First-principles data

| Crystal | Space group | Functional | Result |
|---|---|---|---|
| Nb3Co4B7 | Cmcm | DFT-r2SCAN | unscreened plasma energy of free electrons 2.27 eV; least unscreened plasma energy over polarisations 2.02 eV; lowest plasmon 23.39 eV; sunlight absorbed by an opaque piece 43 %; daylight through a 10 nm film 21 %; width of hyperbolic range 0.00 eV |
| Ca₂LaMg | P4mm | DFT-r2SCAN | states at the Fermi level 0.81 per eV per atom |
| SrPd₂Sb | Pnma | DFT-r2SCAN | colour CIELAB (L*) 75; colour CIELAB (a*) -3; colour CIELAB (b*) 1; colour CIELAB (C*) 3 |
| Y₈CP₃S₃ | R3̄m | DFT-r2SCAN | mean Bader basin volume (Y) 17.7 Å³; mean Bader basin volume (C) 22.0 Å³; mean Bader basin volume (P) 30.9 Å³; mean Bader basin volume (S) 28.4 Å³ |
| YGaAl₄ | Immm | DFT-r2SCAN | states at the Fermi level 0.37 per eV per atom |
| Sc₈C₃NSe₃ | R3̄m | DFT-r2SCAN | interband ε2 (0.5 eV) 24; interband ε2 (0.75 eV) 6.7; interband ε2 (1 eV) 2.7; interband ε2 (1.25 eV) 2.4; interband ε2 (1.5 eV) 4.2; interband ε2 (2 eV) 7.7 |
| aragonite-type AmBO₃ | - | DFT-r2SCAN | largest spin moment within a sphere 5.52 μB; best other order less best altermagnet -11 meV per magnetic atom |
| thallium(I) dichromate | P1̄ | DFT-HSE06 | calculated least direct gap 3.15 eV; calculated band gap with spin-orbit coupling 3.06 eV; calculated least direct gap with spin-orbit coupling 3.12 eV |
| VFe₅Al₄ | P4/mmm | DFT-r2SCAN | volume 12.4 Å³ per atom |
| Sc4IrCu2Al | R-3m | DFT-r2SCAN | colour CIELAB (L*) 74; colour CIELAB (a*) 2; colour CIELAB (b*) 3; colour CIELAB (C*) 3 |
| Na₂PdC₂ | P3̄m1 | DFT-r2SCAN | bulk modulus 50 GPa |
| SrAu2Sn2 | I4/mmm | DFT-r2SCAN | mean Bader basin volume (Sr) 20.5 Å³; mean Bader basin volume (Au) 28.7 Å³; mean Bader basin volume (Sn) 24.4 Å³ |
| CsCuO | Cmcm | r²SCAN+rVV10 | elastic constant (C11) 53.7 GPa; elastic constant (C12) 23.2 GPa; elastic constant (C13) 17.0 GPa; elastic constant (C22) 26.9 GPa; elastic constant (C23) 9.6 GPa; elastic constant (C33) 52.8 GPa |
| SrFe₂(PO₄)₂·2H₂O | C2/m | r²SCAN+U | electrons per atom (filled shells, O 2p) 5.1; band centre from the valence band top (filled shells, O 2p) -4.66 eV |
| double perovskite barium manganese tungstate | - | r²SCAN+U | sizes of spin moments (with spin-orbit coupling, Mn) 4.24 μB |
| Sr₅Ge₂P₆ | Pbam | r²SCAN+rVV10 | electrons per atom (filled shells, Ge 4s) 1.3; band centre from the valence band top (filled shells, Ge 4s) -9.60 eV; electrons per atom (filled shells, Ge 4p) 2.5; electrons per atom (filled shells, P 3p) 4.4; band centre from the valence band top (filled shells, P 3p) -2.00 eV |